DFT results

orthorhombic RuIn₂ [No. 70]; AM05; electronic density of states near the Fermi level (within about 0.2 eV) 0.119 states/eV per atom